Computed values

gas-phase reaction NbMe5 + NH3 → NbMe4(NH2) + CH4 by r²SCAN-D4//PBE0-D3(BJ) (remark: not checked against measurements) => ΔH(298 K) of reaction -101.3 kJ mol⁻¹
the reaction SiCl4* → SiCl3* + Cl* on Si-terminated IrSi(011) (axes b < a < c) by r²SCAN+rVV10//rev-vdW-DF2 (remark: the same calculation in rev-vdW-DF2 missed its lab check) => energy barrier for the surface reaction from the adsorbed initial state 0.81 eV, saddle-point energy with respect to the gaseous reactant 0.29 eV
gas-phase reaction GaH3 → GaH + H2 by ωB97M-V//PBE0-D3(BJ) (remark: not checked against measurements) => ΔH‡ (298 K), one step 239.9 kJ mol⁻¹, activation Gibbs energy ΔG‡ at 298 K and 1 bar for a single step 235 kJ mol⁻¹, activation Gibbs energy ΔG‡ at 500 K and 1 bar for a single step 232 kJ mol⁻¹, activation Gibbs energy ΔG‡ at 700 K and 1 bar for a single step 228 kJ mol⁻¹
gas-phase dissociation SnMe(OH)3⁺ → Sn(OH)3⁺ + CH3 by ωB97M-V//ωB97X-D3(BJ) (remark: not checked against measurements) => energy of dissociation at 0 K 1.03 eV
vapor-phase ligand metathesis of WF$_{6}$ with SiH$_{2}$Cl$_{2}$ giving WHF$_{5}$ and SiHCl$_{2}$F by transition-state theory with Eckart tunneling on CCSD(T)//ωB97X-D3(BJ) (remark: not checked against measurements; its basis overbinds saddles with such heavy atoms, so the barrier is probably too low) => log10 k$_{HPL}$ at 100 °C (k in cm³/molecule/s) -29.1, log10 k$_{HPL}$ at 200 °C (k in cm³/molecule/s) -26.1, log10 k$_{HPL}$ at 300 °C (k in cm³/molecule/s) -24.1, log10 k$_{HPL}$ at 400 °C (k in cm³/molecule/s) -22.6
initially clean AlN(10$\bar{1}$0) with 2.2 adsorbed HF molecules per nm², reaction HF(g) → HF(surface, split or whole), 0.93 nm² surface cell by RPA@PBEsol//r²SCAN+rVV10 (remark: not checked against measurements) => mean reaction energy between zero coverage and this coverage -3.73 eV
ionizing electron–InO(OH) collision producing InO + OH⁺ + 2e in the gas phase by PBE0-D3(BJ)//ωB97X-D3(BJ) (remark: not checked against measurements) => thermochemical threshold E$_{th}$(0 K) 15.79 eV
gas-phase reaction SiH2Me2 → SiH2Me + Me by a collision-limit estimate on r²SCAN-D4//PBE0-D3(BJ) (remark: not checked against measurements) => upper bound on log10(k∞/s⁻¹) at 200 °C -19.6, upper bound on log10(k∞/s⁻¹) at 300 °C -12.9, upper bound on log10(k∞/s⁻¹) at 400 °C -8.2
gas-phase dissociative electron attachment e⁻ + SiMe(NH2)2 → SiMe(NH2) + NH2⁻ by r²SCAN-D4//ωB97X-D3(BJ) (remark: not checked against measurements) => thermochemical threshold E$_{th}$(0 K) 2.38 eV
TiAl (P4/mmm), free-standing 0.61 nm thick (001) film, indices of the four-atom cell, 3 atomic layers, both faces Al-terminated, 300 K, current along [1-10] by RPBE on rescaled r²SCAN geometries (remark: not checked against measurements) => width-normalized ballistic conductance at ΔE$_{F}$ = -0.2 eV 5.05 G₀/nm, width-normalized ballistic conductance at ΔE$_{F}$ = -0.1 eV 3.88 G₀/nm, width-normalized ballistic conductance at ΔE$_{F}$ = +0.1 eV 2.89 G₀/nm, width-normalized ballistic conductance at ΔE$_{F}$ = +0.2 eV 3.94 G₀/nm
TiN, zirconium substituting for titanium (Zr$_\text{Ti}$) by RPBE (remark: not checked against measurements) => triply degenerate eigenvalue of the elastic dipole tensor (> 0 for dilatation of the crystal) 9.6 eV
bare RuAl(110) surface, C atom (in CH3In; bonded to 3 H and In) of reacted InMe3 (split into CH3In (on Al and Ru) and 2 × CH3 (on Al and Ru)), surface coverage 1.00 nm⁻² by r²SCAN on r²SCAN+rVV10 geometries (remark: other products may be lower; a charge-transfer final state, so the main line may lie higher) => Bader charge on C in the core-hole state, including the charge of the hole -1.18 e, core-hole-induced increase in the adsorbate's Bader electron count (overestimates CT) 0.87
dissociation of adsorbed CH$_{2}$OH into HCHO* and H* on Si-terminated NbSi$_{2}$(10$\bar{1}$2) by harmonic transition-state theory on RPBE//rev-vdW-DF2 => log₁₀ of the forward rate constant k$_{f}$ (s⁻¹) at 200 °C 5.4, log₁₀ of the forward rate constant k$_{f}$ (s⁻¹) at 300 °C 6.7, log₁₀ of the forward rate constant k$_{f}$ (s⁻¹) at 400 °C 7.6
Si-Cl cleavage by HF$_{2}$⁻(aq) in SiCl(OH)$_{2}$-Cl, 3 additional explicit water molecules, 1 M etchant, associative mechanism by LC-ωPBE-D3(BJ)/SMD//B3LYP-D4 (remark: this method missed its lab check; the change with temperature is unreliable) => log10 of the per-bond transition state theory rate in s⁻¹ at 80 °C in 1 M etchant 5.3
amorphous InGaZnO$_{4}$ (a-InGaZnO$_{4}$), Ga atom (bonded to 4 O; 3.57 Å from the defect) at an O vacancy holding two H (charge 0; as two H on metals; the missing O was bonded to 2 In, 1 Ga and 1 Zn; nearest metals Ga at 2.1 Å, In at 2.2 Å, Zn at 2.3 Å, In at 2.5 Å and Zn at 3.2 Å) by r2SCAN (remark: not checked against measurements; a learned potential made the glass; with the core hole its sign may differ) => initial-state Ga 1s binding energy relative to the average for gallium in the defect-free film 0.04 eV, initial-state contribution to the Ga 1s binding energy shift, referenced to the same atom with no defect present 0.08 eV
amorphous SiO$_{2}$ with 4.1 OH per 100 Å² of surface, pentakis(dimethylamido)tantalum adsorbed on a full inhibitor layer of (dimethylamino)trimethylsilane (bound by SiMe3(NMe2) + H* → SiC3H9* + C2H7N; 2.8 per nm²), 1.45 nm² supercell by r²SCAN+rVV10 (remark: not checked against measurements; one patch of a glass that a learned potential made; the slab has a lower form) => non-dissociative adsorption energy (negative if bound) -0.66 eV
Cu$_{2}$O(100) with a bridging OH density of 5.6 nm⁻², as a model of the native oxide on Cu, reaction O-H* + Ru(cymene)(chd) → O-Ru(cymene)(chd·H)* (Ru(cymene)(chd) = (1,3-cyclohexadiene)(p-cymene)ruthenium), 1.43 nm² supercell by optB88-vdW//r²SCAN+rVV10 (remark: r2SCAN+rVV10 missed its lab check on barriers; a lower path may exist; crowded by its periodic images) => ΔE‡ (from the adsorbed state) 1.29 eV
P21/m AuAl(010) with a flat, clean surface, 160 Å² surface cell, cell with β = 92° by r2SCAN (remark: not checked against measurements) => share of surface-reflected electrons that conserve k∥ 1, interband share of electron reflection 0.17
manganese–cadmium neutral-atom pair in isolation, collision: head-on, energy: CM frame, electronic state: lowest found by scalar-relativistic CCSD(T) (remark: not checked against measurements) => minimum approach distance at an energy of 1 eV 2.377 Å, minimum approach distance at an energy of 3 eV 2.062 Å, minimum approach distance at an energy of 10 eV 1.713 Å, minimum approach distance at an energy of 30 eV 1.408 Å, minimum approach distance at an energy of 100 eV 1.090 Å, minimum approach distance at an energy of 300 eV 0.831 Å
bond scission of adsorbed IrH(CO)$_{3}$ that gives Ir(CO)$_{3}$* and H* on iridium (111) by rev-vdW-DF2 (remark: this method missed its lab check) => energy barrier for the surface reaction from the adsorbed initial state 0.12 eV
single Mo adatom on a coherently strained Co bilayer on a substrate of Cu(111) by PBEsol (remark: the added element's arrangement is assumed) => nearest-neighbor Co distance at the saddle point of the minimum-barrier hop 2.15 Å, Δz from the clean surface's topmost atom, at the saddle point of the hop with the lowest activation energy 1.53 Å, QTAIM (Bader) charge at the saddle point of the lowest-barrier hop 0.41 e, magnitude of the adatom's Hirshfeld magnetic moment (spin only) at the easiest hop's transition state 0.79 μB
[GeF(OH)$_{3}$(H$_{2}$O)](aq), trigonal bipyramid, spin singlet by ωB97M-V/SMD//B3LYP-D4 with no outer waters => HOMO eigenvalue -11.513 eV, orbital energy of the possibly diffuse LUMO 0.501 eV, continuum solvation energy -95.8 kJ mol⁻¹, molecular electric dipole moment 6.51 D
the gas-phase dissociative electron attachment e⁻ + Ni(acac) → Ni⁻ + acac, acac: acetylacetonato by ωB97M-V//ωB97X-D3(BJ) (remark: not checked against measurements) => thermochemical threshold E$_{th}$(0 K) 2.98 eV
0.5 ML O(3-fold hollow)/W(110)-(2×1), surface W atom (bonded to 2 O and 10 W; 1.1 Å below the surface's top heavy atom; one of 8 alike) by RPBE ΔSCF on r²SCAN+rVV10 geometries (remark: its lab check passed, but had no case like this) => W 4f7/2 BE (vs. E$_{F}$, one-point calibration to experiment) 31.72 eV, W 4f7/2 binding energy shift relative to the substrate peak 0.33 eV
isolated Fe atom on suspended pristine single-layer h-BN by RPBE on r²SCAN+rVV10 geometries (remark: the same calculation in r2SCAN+rVV10 missed its lab check) => adsorption energy at the most stable site, relative to the isolated atom (positive = bound) -0.15 eV, transition-state energy for penetration relative to the free atom 4.75 eV
acetylacetonate detachment step Al(C5H7O2)Cl* → AlCl* + C5H7O2* on IrAl(110) (Al/Ir-terminated), acac: acetylacetonate by rev-vdW-DF2 (remark: this method puts whole depositions too far uphill) => reaction energy relative to isolated adsorbed species, without coadsorbate interactions 0.90 eV
a-InZnO (In:Zn = 2:1), O atom (bonded to 3 In and 1 Zn; 2.85 Å from the defect) at an O vacancy holding one H (charge +1; as H on metal; the missing O was bonded to 3 In; nearest metals In at 1.8 Å, In at 2.1 Å, In at 3.5 Å, In at 3.6 Å and In at 3.6 Å) by r2SCAN (remark: such values missed their lab check; a learned potential made the glass; includes a lasting rearrangement of the glass) => ¹⁷O quadrupole coupling C_Q (eQV_zz/h) -2.74 MHz, EFG asymmetry parameter η 0.25
H-terminated Si(110) (one H per top-layer Si atom), reaction Si-H* + PH2(tBu) → Si-PH(tBu)* + H2 (PH2(tBu) = (tert-butyl)phosphine), 1.25 nm² supercell by r²SCAN+rVV10 (remark: not checked against measurements) => energy change of reaction from isolated reactants to adsorbed products -0.27 eV, overall energy change of reaction from isolated reactants to isolated products -0.22 eV, byproduct desorption energy, E$_{des}$ 0.05 eV
bond scission of adsorbed SiHF$_{2}$ that gives SiF$_{2}$* and H* on molybdenum (111) by rev-vdW-DF2 (remark: this method missed its lab check) => energy barrier for the surface reaction from the adsorbed initial state 0.28 eV
N on O's site in amorphous Ga-Zn oxide (Ga:Zn = 1:1), at an O site originally bonded to Ga at 1.92 Å, Ga at 1.96 Å, Zn at 2.00 Å, Zn at 2.21 Å by HSE06 (remark: a learned potential made the glass; not checked against measurements, and a related check on crystals missed; a single hole may be bound too weakly; one site in one model) => effective electron correlation energy (U) 0.23 eV
bond scission of adsorbed CHNH$_{2}$ that gives CHNH* and H* on platinum (111) by optB88-vdW//rev-vdW-DF2 (remark: the same calculation in rev-vdW-DF2 missed its lab check) => energy barrier for the surface reaction from the adsorbed initial state 0.99 eV
4H-SiC (P63mc) doped with phosphorus to 1.0×10²¹ cm⁻³ (2.08% of the carbon sites), periodic neutral impurity centers of 3m symmetry, hexagonal site with a first shell of 4 Si, pristine r2SCAN lattice vectors, non-SOC calculation by r2SCAN (remark: not checked against measurements; another form is close in energy, and other methods may prefer it) => Fermi-surface band velocity as a fraction of the undoped band's, corrected for folding by the dopant superlattice 0.97, Bloch character of the unfolded band at the Fermi energy 97 %, P-projected weight of the band at E$_{F}$ 2.7 %, band weight on replaced host atom (undoped, at FS) 0.4 %